Within DFT-PBEsol, the band of the antisymmetric N-C stretch of CH3 bonded to N (mixed with the bend of OH bonded to two Al; rock of CH3 bonded to N; one mode per cell) at the reacting site before the step O-H* + O-SiMe2(NMe2)* → (O)2SiMe2* + HNMe2 (earlier: SiMe2(NMe2)2 binds at O-H and loses NMe2 as HNMe2) on hydroxyl-covered (0001) face of alpha-Al2O3 with 15.3 bridged OH groups/nm² (1.4 nm² supercell) is found to have a mean bond distance of the stretching bonds of 1.453 Å. The band of the Hf-O stretch of OH bonded to Hf (one mode per cell) at the reacting site after the step (O)2Hf(NEtMe)2* + H2O → (O)2Hf(NEtMe)(OH)* + HNEtMe (earlier: Hf(NEtMe)4 binds at O-H and loses NEtMe as HNEtMe, then the grafted group loses NEtMe as HNEtMe to another O-H) on a-SiO2 surface at a coverage of 4.1 OH/nm² (1.5 nm² supercell) was studied in rev-vdW-DF2 (remark: one small patch, and a learned potential made the glass; the product may have lower forms), where its mean bond distance of the stretching bonds equals 1.934 Å. Within rev-vdW-DF2, the band of the antisymmetric N-H stretch of NH2 bonded to two Hf (one mode per cell) at the reacting site before the step N-H* + SiMe3(NMe2) → N-SiMe3* + HNMe2 on aminated m-HfO2(001) (bridging NH2: 3.8 nm⁻², bridging OH: 3.8 nm⁻²) (1.1 nm² supercell) is found to have a mean bond distance of the stretching bonds of 1.023 Å. The band of the symmetric Mo-C stretch of CH bonded to two C and two Mo (mixed with the skeletal bend at CH bonded to two C and two Mo; Mo-C stretch of CH bonded to two C and Mo; one mode per cell) at the reacting site before the step C5H5* + H* → CpH (earlier: CpH dissociates at a bond to H) on pristine Mo(110) slab (1.1 nm² supercell) was studied in DFT-PBEsol, where its mean bond distance of the stretching bonds equals 2.344 Å. The band of the C-C stretch of CH3 bonded to C (mixed with the symmetric N-C stretch of CH bonded to two C and N; Ru-N stretch of N bonded to two C and Ru; the 4th highest in wavenumber of 4 such; one mode per cell) at the reacting site after the step SiH3(NiPr2) → SiH3* + NiPr2* on bare Ru(0001) (1.0 nm² cell) was studied in rev-vdW-DF2 (remark: the product may have lower forms), where its mean bond distance of the stretching bonds equals 1.534 Å. The band of the symmetric C-H stretch of CH3 bonded to C (4 modes per cell) at the reacting site after the step Hf(NEtMe)4 → Hf(NEtMe)3* + NEtMe* on p(2×2) asymmetric-dimer phase of bare Ge(100) (1.3 nm² supercell) was studied in r²SCAN+rVV10 (remark: the product may have lower forms), where its mean bond distance of the stretching bonds equals 1.094 Å and its interatomic force constant along the bond axis, from the Cartesian Hessian equals 29.4 eV/Å². Within rev-vdW-DF2, the band of the antisymmetric C-H stretch of CH3 bonded to Ga (4 modes per cell) at the reacting site after the step GaMe3 → GaMe2* + Me* on pristine Ir(111) slab (1.0 nm² supercell) (remark: the product may have lower forms) is found to have a mean bond distance of the stretching bonds of 1.101 Å. The band of the N-H stretch of weakly hydrogen-bonded NH bonded to three Al (the higher in wavenumber of 2 such; one mode per cell) at the reacting site after the step O-H* + MoO2Cl2 → O-MoO2Cl* + HCl on AlN(10-10), with one OH on each top Al and one H on each top N (0.9 nm² cell) was studied in DFT-PBEsol (remark: the product may have lower forms), where its mean bond distance of the stretching bonds equals 1.038 Å. The band of the Ge-Cl stretch of Cl bonded to Ge (one mode per cell) at the reacting site after the step SiHCl3(g) → SiHCl2* + Cl* (at two bonded surface atoms (bare Ge and bare Ge)) on otherwise H-terminated Si(110) (1.3 nm² supercell) was studied in DFT-PBEsol (remark: the product may have lower forms), where its mean bond distance of the stretching bonds equals 2.202 Å. Within DFT-PBEsol, the band of the Si-N stretch of NH2 bonded to Si (2 modes per cell) at the reacting site before the step N-H* + SiMe3Cl → N-SiMe2Cl* + CH4 on β-Si3N4(0001) with surface densities of 6.0 nm⁻² for NH2 and 6.0 nm⁻² for NH (1.5 nm² supercell) is found to have a mean bond distance of the stretching bonds of 1.732 Å. The band of the Ga-O stretch of O bonded to Ga and Mo (mixed with the Mo-O stretch of O bonded to Ga and Mo; the higher in wavenumber of 2 such; one mode per cell) at the reacting site after the step O-H* + O-MoO2Cl* → (O)2MoO2* + HCl (earlier: MoO2Cl2 binds at O-H and loses Cl as HCl) on a-InGaZnO4 surface at a coverage of 6.9 OH/nm² (1.2 nm² supercell) was studied in rev-vdW-DF2 (remark: one small patch, and a learned potential made the glass; the product may have lower forms), where its mean bond distance of the stretching bonds equals 1.836 Å. The band of the antisymmetric N-C stretch of CH3 bonded to N (mixed with the rock of CH3 bonded to N; one mode per cell) at the reacting site after the step SiMe3(NMe2) → SiMe3* + NMe2* on bare Au(111) (1.2 nm² cell) was studied in rev-vdW-DF2 (remark: the real surface's full reconstruction is left out; the product may have lower forms), where its mean bond distance of the stretching bonds equals 1.464 Å.